At the DFT (LDA) level, GaCoFe2 [F-43m, no. 216] shows a density of states within about 0.2 eV of the Fermi level of 0.878 states/eV per atom, a mean Fermi velocity of 2.904 10⁵ m/s, a spin polarisation near the Fermi level of -43.04 % and a largest spin moment on one atom of 2.664 μB. At the rev-vdW-DF2 level, Sr2PtPd3 [R-3m] shows a density of states within about 0.2 eV of the Fermi level of 0.545 states/eV per atom. According to AM05, ZnAu2Mg3 [Cmmm, no. 65] has a density of states within about 0.2 eV of the Fermi level of 0.286 states/eV per atom. According to optB88-vdW+SOC, Al3Co4Ti [I4/mmm, no. 139] has a density of states within about 0.2 eV of the Fermi level of 0.647 states/eV per atom, a largest spin moment on one atom of 0.258 μB and a largest orbital moment on one atom, in size of 0.005 μB. According to LAK, Al4Y3Ge2 [P-62m, no. 189] has a density of states within about 0.2 eV of the Fermi level of 0.401 states/eV per atom. According to DFT-PBEsol, In4NPAs2 [P3m1, no. 156] (+1.5% biaxial strain in the (10-10) plane) has a density of states within about 0.2 eV of the Fermi level of 0.119 states/eV per atom, an energy relative to the unstrained cell of 3.607 meV/atom and a mean in-plane stress, positive in tension of 1.573 GPa. According to DFT-r2SCAN, Al5Cu3 [P2/m, no. 10] has a density of states within about 0.2 eV of the Fermi level of 0.272 states/eV per atom. At the DFT-r2SCAN level, SrAu [R-3m] shows a density of states within about 0.2 eV of the Fermi level of 0.493 states/eV per atom and a mean Fermi velocity of 6.150 10⁵ m/s. At the AM05 level, Ge2Si3 [P63/mmc] shows a density of states within about 0.2 eV of the Fermi level of 0.350 states/eV per atom. According to DFT-r2SCAN, TaRu2Cu [I-4m2] (on the lattice of TaRu2Pt) has a density of states within about 0.2 eV of the Fermi level of 0.750 states/eV per atom, a mean Fermi velocity of 3.231 10⁵ m/s, a spin polarisation near the Fermi level of 14.09 %, a largest spin moment on one atom of 0.853 μB, a Drude plasma energy (mean over directions) of 4.197 eV and a Drude plasma energy (in the basal plane) of 4.316 eV. At the DFT (LDA) level, ZrGeSb [P4/nmm] (+2% uniaxial strain along [001], other dimensions held) shows a density of states within about 0.2 eV of the Fermi level of 0.356 states/eV per atom, an energy relative to the unstrained cell of 5.571 meV/atom and a uniaxial stress, positive in tension of 4.214 GPa. At the WC level, Ti2SiGe [P2/m, no. 10] shows a density of states within about 0.2 eV of the Fermi level of 0.584 states/eV per atom and a mean Fermi velocity of 3.559 10⁵ m/s. According to r2SCAN+rVV10, RuCuO3 [Pmmm] has a density of states within about 0.2 eV of the Fermi level of 0.525 states/eV per atom. According to DFT (LDA), TiZn2Sb [I-4m2] (on the lattice of ZrZn2Sb) has a density of states within about 0.2 eV of the Fermi level of 0.548 states/eV per atom and a mean Fermi velocity of 3.635 10⁵ m/s. According to DFT-r2SCAN, InZnY2 [Fm-3m, no. 225] (+1.5% biaxial strain in the (110) plane) has a density of states within about 0.2 eV of the Fermi level of 0.649 states/eV per atom, a mean Fermi velocity of 3.788 10⁵ m/s, an energy relative to the unstrained cell of 4.555 meV/atom and a mean in-plane stress, positive in tension of 1.931 GPa. At the DFT-r2SCAN level, NiCuIn4 [P4/mmm] shows a density of states within about 0.2 eV of the Fermi level of 0.338 states/eV per atom. According to HSE03+SOC, AlNiRuNb [I-4m2, no. 119] (at 8 GPa) has a density of states within about 0.2 eV of the Fermi level of 0.185 states/eV per atom and a mean Fermi velocity of 2.722 10⁵ m/s. At the DFT (LDA) level, VHf2Ti [F-43m, no. 216] shows a density of states within about 0.2 eV of the Fermi level of 2.043 states/eV per atom, a mean Fermi velocity of 2.686 10⁵ m/s, a spin polarisation near the Fermi level of -9.79 % and a largest spin moment on one atom of 0.938 μB. At the DFT-PBEsol level, Ru3Nb2Ti [P4/mmm, no. 123] shows a density of states within about 0.2 eV of the Fermi level of 0.957 states/eV per atom, a shear modulus (Hill average) of 79.67 GPa, a Young's modulus (Hill average) of 216.0 GPa, an elastic constant C11 of 366.4 GPa, an elastic constant C12 of 182.4 GPa and an elastic constant C13 of 201.1 GPa. According to BEEF-vdW, AlZn2PdGd [Imm2, no. 44] has a density of states within about 0.2 eV of the Fermi level of 0.688 states/eV per atom, a spin polarisation near the Fermi level of -18.27 % and a largest spin moment on one atom of 6.747 μB. According to DFT (LDA), RuVW4 [P4/mmm, no. 123] has a density of states within about 0.2 eV of the Fermi level of 0.933 states/eV per atom. According to r2SCAN+SOC, SnTl2ZnSb4 [I-42m, no. 121] has a density of states within about 0.2 eV of the Fermi level of 0.044 states/eV per atom. According to r2SCAN+SOC, Pt4Cu [I4/mmm] has a density of states within about 0.2 eV of the Fermi level of 1.356 states/eV per atom. According to DFT-HSE06, SnIn2Rh2 [P-3m1, no. 164] has a density of states within about 0.2 eV of the Fermi level of 0.334 states/eV per atom.